Simulation summary

* gas-phase dissociation SiH2Me⁺ → SiHMe⁺ + H: ωB97M-V//ωB97X-D3(BJ) (remark: not checked against measurements) dissociation energy at 0 K 3.85 eV
* amorphous indium gallium zinc oxide with an atomic ratio of In:Ga:Zn = 1:3:2, O atom (bonded to 1 In, 1 Ga and 2 Zn; to 1 In, 1 Ga and 1 Zn without the defect; 3.06 Å from the defect) at an O vacancy holding one H (charge -1; as H on metal; the missing O was bonded to 1 In and 2 Ga; nearest metals Ga at 1.5 Å, Ga at 1.7 Å, In at 2.7 Å, Zn at 3.1 Å and In at 3.5 Å): HSE06 on r²SCAN geometries (remark: such values missed their lab check; a learned potential made the glass; metals trap two of the electrons, and in HSE06 such forms are almost never as stable as charge +1) quadrupole coupling C_Q of ¹⁷O -2.93 MHz
* Au_5 on clean Ti-terminated TiN(111), most stable configuration found, no reaction with the surface: PBEsol (remark: the same calculation in r2SCAN+rVV10 missed its lab check; includes a change of the slab's own moment; the slab's magnetism may be an artefact) energy per atom relative to the bulk metal -0.88 eV, binding energy per atom against free atoms (positive if bound) 4.61 eV, energy to split into adsorbed clusters of 3 and 2 atoms 0.14 eV
* metathesis reaction Rh(CH2CHCH2)3 + Al(C2H5)3 → Rh(CH2CHCH2)2(C2H5) + Al(CH2CHCH2)(C2H5)2 in the gas phase: r²SCAN-D4 on a saddle from the learned potential OrbMol-v2 (remark: not checked against measurements; DFT didn't confirm this saddle) transition-state electronic energy relative to the separated reactants (singlet path, step 2 of 2) 33.2 kJ/mol
* a free-standing (010) film of 6 cation layers cut from polar orthorhombic (Pca21) Hf0.5Zr0.5O2, polar axis c, Hf and Zr in alternate planes, with 1 × (O replaced by 2 F) on each face per 27 Å² cell: r²SCAN+rVV10 (remark: not checked against measurements) effective coordination number in cation layer 1 (counted from the surface, mean of both faces) 5.8, effective coordination number in cation layer 2 (counted from the surface, mean of both faces) 6.8, effective coordination number in cation layer 3 (counted from the surface, mean of both faces) 6.8
* OH-terminated amorphous Al2O3 (7.2 OH nm⁻²), reaction O-H* + Ru(EtCp)2 → O-Ru(EtCp)* + EtCpH (Ru(EtCp)2 = bis(ethylcyclopentadienyl)ruthenium) at a full inhibitor layer of bis(dimethylamino)dimethylsilane (bound by SiMe2(NMe2)2 + H* → SiC4H12N* + C2H7N; 1.8 per nm²), at a gas pressure of 10 Pa, in a 1.11 nm² simulation cell: transition-state theory on HSE06-D3(BJ)//r²SCAN+rVV10 (remark: not checked against measurements; one patch of a glass that a learned potential made; the slab has a lower form; with estimated vibrations) Arrhenius activation energy of the reaction from the adsorbed state (250 °C) 3.71 eV, log10 of the rate constant of the reaction from the adsorbed state in s⁻¹ (250 °C) -23.8, log10 of the reverse rate constant in s⁻¹ (250 °C) 10.4, log10 of the reaction probability per collision (250 °C) -35.8
* pristine am-InGaZnO4 surface, I atom (bonded to Si, and to In of the surface) of intact adsorbed SiH2I2, surface concentration Γ = 0.86 nm⁻²: PBEsol ΔSCF on r²SCAN+rVV10 geometries (remark: its lab check passed, but had no case like this; one small patch, and a learned potential made the glass; at best metastable, as a reacted form is lower) core-level I 3d5/2 binding energy (from the vacuum level of the adsorbate-free surface, calibrated to one measured line) 626.20 eV
* amorphous indium gallium zinc oxide with an atomic ratio of In:Ga:Zn = 4:2:3, In atom (bonded to 5 O; to 6 O without the defect; 3.10 Å from the defect) at an O vacancy holding two H (charge 0; as two H on metals; the missing O was bonded to 4 In; nearest metals In at 2.1 Å, In at 2.2 Å, In at 2.6 Å, In at 2.6 Å and In at 3.3 Å): r2SCAN (remark: not checked against measurements; a learned potential made the glass; with the core hole its sign may differ) initial-state In 1s binding-energy shift (relative to its element's mean in the defect-free film) -0.10 eV, initial-state In 1s binding-energy shift (relative to the same atom without the defect) -0.17 eV
* HfRh3 (No. 221), (111) single crystal, transport along [10-1], fully diffuse surface scattering (p = 0): r²SCAN + a Boltzmann size-effect model (remark: not checked against measurements; its bulk resistivity comes from a calculation that missed its lab check) thin-film resistivity at 295 K (5 nm thick) 19.6 μΩ cm, thin-film resistivity at 295 K (10 nm thick) 15.4 μΩ cm, thin-film resistivity at 295 K (20 nm thick) 13.2 μΩ cm
* Si0.75Ge0.25(001) 2×1 surface with spectator H adatoms away from the reaction site, its in-plane lattice fixed to that of Si (−1.0% strain), reaction Cl* + H* → HCl(g) (recombinative desorption) at the two atoms of one dimer (Si-Cl and Si-H), surface supercell of 2.36 nm²: ωB97M-V//r²SCAN+rVV10 (remark: r2SCAN+rVV10 missed its lab check on barriers; one random arrangement of the alloy; the saddle may be that of another motion) activation barrier 2.85 eV, reverse barrier (from the adsorbed products) 0.01 eV, overall barrier (largest rise from any state to a later one, desorption included) 3.15 eV
* dissociation of adsorbed SiH3OC(CH3)(CHC(CH3)(O)) into acac* and SiH3* on Mo(111), acac: acetylacetonate: RPBE//rev-vdW-DF2 (remark: not checked against measurements; a lower, chelated state may have been missed) reaction energy (each species adsorbed separately) -1.76 eV
* uncovered Co(0001) surface, reaction MoO2Cl2 → MoO2Cl* + Cl* (dissociative adsorption), surface supercell of 0.84 nm²: r²SCAN+rVV10 (remark: this method missed its lab check on barriers; no saddle was found; the barrier from the intact adsorbed state is unknown) activation barrier (from the start of the path) 0.00 eV